Computed values

We ran HSE06 on a vacancy of Zr in monoclinic ZrO2 in P21/c (charge -1, spin 1/2, about C1 symmetry, nucleus: Zr with 7 O at 2.04 to 2.39 Å, 3.34 Å from the atom with the most spin) (remark: the state is in doubt; the isotropic part is numerically unsure by about 3 MHz; the isotropic part lacks core polarization) and found that its ⁹¹Zr isotropic hyperfine coupling constant is 2.61 MHz.